1. monoclinic intermetallic Rh<sub>4</sub>CuNiAl<sub>6</sub> (C2/m, no. 12): r²SCAN Rh<sub>2</sub>CuAl<sub>3</sub>–Rh<sub>2</sub>NiAl<sub>3</sub> mixing energy (Cmmm endmembers as reference) 1.869 meV/atom